Computed values

With r2SCAN+rVV10, we obtain for carbon subsulfide (C₃S₂) (space group Cmce) a modulus of rigidity (G) of 4 GPa and a Young's modulus of 10 GPa. Calculations on Co5Al6 (space group Immm) with r²SCAN yield a modulus of rigidity (G) of 112 GPa and a Young's modulus of 269 GPa. With r²SCAN, we obtain for zinc tin phosphide (ZnSnP₂) (space group P4̄2c) a modulus of rigidity (G) of 44 GPa and a Young's modulus of 110 GPa. With r²SCAN, we obtain for Nb₄VN₆ (space group P6̄c2) a modulus of rigidity (G) of 168 GPa and a Young's modulus of 416 GPa. Calculations on columbite-type cadmium metavanadate with r²SCAN yield a modulus of rigidity (G) of 48 GPa and a Young's modulus of 128 GPa. With r²SCAN, we obtain for BiAuO₂ (space group P2₁/m) a modulus of rigidity (G) of 21 GPa and a Young's modulus of 57 GPa. With r²SCAN, we obtain for CsInO2 (space group R-3m) a modulus of rigidity (G) of 46 GPa and a Young's modulus of 118 GPa. Calculations on Ti₁₁S₂ (space group C2/m) with r²SCAN yield a modulus of rigidity (G) of 47 GPa and a Young's modulus of 124 GPa. With r²SCAN, we obtain for beryllium nitride (Be₃N₂) (space group R3̄c) a modulus of rigidity (G) of 145 GPa and a Young's modulus of 356 GPa. With r²SCAN, we obtain for Tm₂FeC₄ (space group Ibam) a modulus of rigidity (G) of 75 GPa and a Young's modulus of 195 GPa. Calculations on Ti₉Sn₂Si₂C₆ (space group P3̄m1) with r²SCAN yield a modulus of rigidity (G) of 121 GPa and a Young's modulus of 291 GPa. Calculations on molybdenum oxydibromide (MoOBr₂) (space group C2/m) with r2SCAN+U+rVV10 yield a modulus of rigidity (G) of 25 GPa and a Young's modulus of 61 GPa. Calculations on KAl3Si (space group I4mm) with r²SCAN yield a modulus of rigidity (G) of 34.4 GPa and a Young's modulus of 86 GPa. With r²SCAN, we obtain for Co₂Pd₃ZnAl₃ (space group I4mm) a modulus of rigidity (G) of 61 GPa and a Young's modulus of 162 GPa. Calculations on Pd13Se2 (space group P-1) with r²SCAN yield a modulus of rigidity (G) of 25 GPa and a Young's modulus of 70 GPa. Calculations on NaNiMn12Fe3W6O36 (space group P1) with r2SCAN+U yield a modulus of rigidity (G) of 43 GPa and a Young's modulus of 114 GPa. With r²SCAN, we obtain for MnFeAl₄ (space group P4/mmm) a modulus of rigidity (G) of 90 GPa and a Young's modulus of 215 GPa. With r²SCAN, we obtain for Nb₃Mn₂Pd (space group I4₁/amd) a modulus of rigidity (G) of 26 GPa and a Young's modulus of 73 GPa. With r2SCAN+rVV10, we obtain for SrHgSn (space group F-43m) a modulus of rigidity (G) of 20 GPa and a Young's modulus of 53 GPa. With r²SCAN, we obtain for AcMn₂Si₂ (space group I4/mmm) a modulus of rigidity (G) of 64 GPa and a Young's modulus of 151 GPa. With r2SCAN+U, we obtain for Na4FeOsW2O12 (space group P-1) a modulus of rigidity (G) of 95 GPa and a Young's modulus of 232 GPa. Calculations on scheelite zirconium germanate with r²SCAN yield a modulus of rigidity (G) of 98 GPa and a Young's modulus of 256 GPa. Calculations on Mn3AlO6 (space group Ia-3) with r2SCAN+U yield a modulus of rigidity (G) of 99 GPa and a Young's modulus of 254 GPa. Calculations on CuGe12Si16P3 (space group P1) with r²SCAN yield a modulus of rigidity (G) of 62 GPa and a Young's modulus of 149 GPa.